Crystal & Space group & Case & Method & Result \\
\hline
Cu$_{2}$EuSrAs$_{2}$ & P-3m1, trigonal & - & PET-OMat-S (machine-learned potential) & bulk modulus B 59 GPa \\
ZnTi$_{3}$ & I4/mmm, tetragonal & - & HSE06 & average DOS within approximately ±0.2 eV of the Fermi level 0.670 states/eV per atom; Fermi velocity averaged over the Fermi surface 2.594 10⁵ m/s \\
Hf$_{3}$Si$_{2}$ & P4/mbm, tetragonal & biaxially strained by -2% in the (110) plane & OFR2 & volume per atom 17.2 Å³ per atom \\
Sc$_{2}$MgO & R3m, rhombohedral & - & PBEsol & average DOS within approximately ±0.2 eV of the Fermi level 0.726 states/eV per atom; Fermi velocity averaged over the Fermi surface 2.686 10⁵ m/s; polycrystalline shear modulus in the Voigt-Reuss-Hill approximation 22.00 GPa; polycrystalline Young's modulus (Hill) 60.50 GPa; elastic constant C$_{11}$ 151.0 GPa; elastic constant C$_{12}$ 62.22 GPa \\